First-principles data

| compound | symmetry | theory | remark | CBM effective mass [m₀] |
|---|---|---|---|---|
| Sr3Al2O6 | I4/mmm | mTASK | doubtful | 1.15 |